Calculated properties

Formula & Case & Theory & Result \\
\hline
intermediate in the aqueous HF/H₃O⁺ etching of Ga₂O₃, modelled as Ga-O bond cleavage in the GaCl₂(H₂O)-OGa(OH)₂(H₂O) cluster & 3 further explicit waters, etchant at 1 mol/L, its parts already together, a path on which the metal first binds the new group; at this point: with the bond whole and a new group other than water on the metal & ωB97M-V/SMD//B3LYP-D4 & Wiberg index of the scissile Ga–O bond to the leaving group 0.55; intrinsic atomic orbital partial charge on the central gallium atom 1.10 e; IAO-derived partial atomic charge on the O being displaced -0.82 e; bond order (Wiberg) of the new Ga–F linkage 0.49 \\
transition state in the aqueous cleavage of the Ga-O bond of Ga(OH)2(H2O)-OSn(OH)3 (a cluster model of an oxide of In, Ga, Zn or Sn, such as IGZO or ITO) by acid hydrolysis with H3O⁺ & 3 further explicit waters, etchant at 1 mol/L, hydrolysis; at this point: Ga-O breaks and H transfer & ωB97M-V/SMD//B3LYP-D4 & Wiberg index of the scissile Ga–O bond to the leaving group 0.15; intrinsic atomic orbital partial charge on the central gallium atom 1.34 e; IAO-derived partial atomic charge on the O being displaced -0.86 e \\